r2SCAN meta-GGA predicts that ScNbB2 [Amm2] has a λe-ph of 0.485 and a 300 K electron mean free path of 3.939 nm.
SevenNet-l3i5 (machine-learned potential) predicts that In3BiSb4O12 [P1] has a volume per atom of 19.2 Å^3/atom.